## hydroxylated α-cristobalite SiO₂(101) (single silanols, 4.9 OH/nm²), loss peak (mostly the antisymmetric Si-O stretch of O bonded to two Si) in the infrared difference spectrum (after less before, reacting groups only, field normal to the surface, 20 cm-1 line width) of the step O-SiMe3* + SiH2Cl2 → O-SiH2Cl* + SiMe3Cl (earlier: SiMe3(NMe2) binds at O-H and loses NMe2 as HNMe2), in-plane cell area of 1.6 nm²
r2SCAN+rVV10 results
remark: such values missed their lab check in r2SCAN+rVV10; the product may have lower forms
ω_harm: 1084 cm⁻¹